{"compound": "La3InTe2(011) surface", "space_group": "Immm, No. 71", "system": "terminated by half a layer of La over Te, La and In", "method": "r2SCAN+rVV10", "surface energy per unit area [J/m²]": 1.0}
{"compound": "Cr1.25Ta3.75Si3", "space_group": "I4/mcm", "system": "random alloy", "method": "r²SCAN", "mean absolute spin magnetic moment within Cr atomic spheres [Bohr magnetons]": 2.16}
{"compound": "wurtzite-stannite Cu2CdGeS4", "system": "Sb on the Ge site (Sb_Ge)", "method": "r2SCAN with HSE06 band edges", "ε(+1/0) − E_v [eV]": 0.90, "E_c − ε(+1/0) [eV]": 0.77, "ε(0/-1) − E_v [eV]": 1.40, "E_c − ε(0/-1) [eV]": 0.27}
{"compound": "Cu2CdGeSe2S2", "space_group": "C2, No. 5", "system": "H interstitial (H_i), growth conditions most conducive to defect formation", "method": "r2SCAN with HSE06 band edges", "defect formation energy at mid-gap [eV]": 1.52}
{"compound": "scheelite-type SrCrO4", "system": "F on the O site (F_O), growth conditions most conducive to defect formation", "method": "r2SCAN with HSE06 band edges", "remark": "further charges may be stable", "defect formation energy at mid-gap [eV]": 0.71}
{"compound": "rock-salt CaSe", "space_group": "Fm-3m", "system": "Li on Ca's site", "method": "r2SCAN+rVV10 with HSE06 band edges", "remark": "further charges may be stable", "number of unpaired spins in charge state 0": 1, "number of unpaired spins in charge state -1": 0.00}
{"compound": "Ge4SeS3(001) surface", "space_group": "P-1, No. 2", "system": "terminated by 2 Ge over SeS, from the bulk band edges", "method": "HSE", "electron affinity χ [eV]": 3.4}
{"compound": "Ca2Ni7(01-12) surface", "space_group": "R-3m, No. 166", "system": "terminated by Ni over 2 Ni", "method": "r²SCAN", "workfunction [eV]": 4.0}
{"compound": "Pb4Zr3TiO12", "space_group": "P1, No. 1", "system": "Gd on the Pb site (Gd_Pb), Wyckoff position 1a (0, 0, 0)", "method": "r2SCAN with HSE06 band edges", "remark": "further charges may be stable", "number of unpaired non-4f electrons (q = +1)": 0.00, "number of unpaired non-4f electrons (q = 0)": 1}
{"compound": "HgGa4P4Se", "space_group": "R3m, No. 160", "system": "P monovacancy (V_P), under growth conditions most conducive to the defect, on the 3a site at (0, 0, 0.05)", "method": "r2SCAN with HSE06 band edges", "remark": "further charges may be stable", "defect formation energy at mid-gap [eV]": 2.41}
{"compound": "LaInGeS4", "space_group": "P2_1, No. 4", "system": "N on the S site (N_S), under growth conditions most conducive to the defect, on the 2a site at (0.01, 0.26, 0.78)", "method": "r2SCAN+rVV10 with HSE06 band edges", "defect formation energy at mid-gap [eV]": 1.85}
{"compound": "La6Ir2Te3Se(20-1) surface", "space_group": "C2/m, No. 12", "system": "terminated by Te over 3 La", "method": "r2SCAN+rVV10", "workfunction [eV]": 3.8}